Calculated properties

When monoclinic Nb4Mo8IrRh3 in Cm, monoclinic (biaxial ε∥ = -3%, (001) plane) is calculated with PBEsol, the average volume per atom is 14.9 Å³ per atom. We ran r2SCAN+D3(BJ) on HfTiPt2S8 in P2/m (remark: doubtful: it includes the strain energy of another functional's geometry) and found that its formation energy from the elements is -1.03 eV atom⁻¹. When rhombohedral La2CoAlO6 in R-3, rhombohedral is calculated with r2SCAN, the cell length a is 5.377 angstrom, the lattice constant c is 13.07 angstrom, the ρ_calc is 6.997 g/cm^3 and the nearest-neighbor distance averaged over all atoms is 2.017 angstrom. When monoclinic Nb2Zr2Se7Te in Pm, monoclinic is calculated with vdW-DF, the density of states within about 0.4 eV of the Fermi energy is 0.507 states/eV per atom.